Task: estimate the MACE-MPA-0 (machine-learned potential) result for tetragonal CaTi2SnO6 (P4/mmm, #123) (remark: without LO-TO splitting).
Answer: highest zone-center phonon 738 cm⁻¹